DFT results

Crystal	Symmetry	Case	Theory	Remark	Result
tetragonal Al3NiCoRu	P4mm, #99	-1% (001) biaxial strain	DFT (r2SCAN)	-	resistivity at 300 K 8.9 μΩ cm
monoclinic PbAgBr2Cl	Pm, #6	-	DFT (PBEsol)	-	mean distance from Cl to its nearest neighbour 2.664 Å
Si3Ge7	R3m	+1% biaxial strain in the (0001) plane	DFT (r2SCAN)	-	energy relative to the unstrained cell 2.629 meV/atom; mean in-plane stress, positive in tension 1.885 GPa
BaAg3Ga	I4mm	-	optB86b-vdW	-	density of states within about 0.2 eV of the Fermi level 0.499 states/eV per atom
Nb2Si	P63/mmc	-	rSCAN	doubtful: it includes the strain energy of another functional's geometry	formation energy -0.38 eV/atom
Sr2LuSbO6	C2/m	-	AM05	-	electron effective mass 0.40 m_e
hexagonal ZnBaOS	P6_3mc, #186	-	hybrid DFT (HSE06)	without LO-TO splitting	highest zone-center phonon 605 cm-1
triclinic NiSe6IBr	P1, #1	-	r2SCAN+rVV10	-	highest zone-centre vibration of the computed cell 299.1 cm⁻¹; energy of mixing from NiSe6Br2 and NiSe6I2 in the P-1 structure 2.610 meV/atom
SnSi2	P3m1	+2.4% biaxial strain in the (0001) plane	SevenNet-0 (machine-learned potential)	-	volume 25.5 Å³/atom
rhombohedral WCs3O3F3	R3, #146	-	r2SCAN+D3(BJ)	doubtful	electron effective mass 3.46 m_e
monoclinic SnCuYSe2S	Cc, #9	+1.2% (100) biaxial strain	DFT (PBEsol)	without LO-TO splitting	highest zone-center phonon 264 cm-1
Sc2GeSe	R-3m	-	DFT (r2SCAN)	-	lowest optical phonon at the zone centre (negative if imaginary) 146.7 cm⁻¹
orthorhombic InAgZr2	Pmmm, #47	-	LAK	-	density of states within about 0.2 eV of the Fermi level 0.929 states/eV per atom; mean Fermi velocity 3.910 10⁵ m/s
Sn5Ge2Si3	Imm2	-2.4% biaxial strain in the (100) plane	OFR2	-	calculated band gap 0.00 eV
tetragonal AlHfSc	P4/nmm, #129	-	DFT (PBEsol)	-	formation energy -0.20 eV/atom
Ta2NbRh	P4/mmm	-	r2SCAN-L	-	formation energy -0.26 eV/atom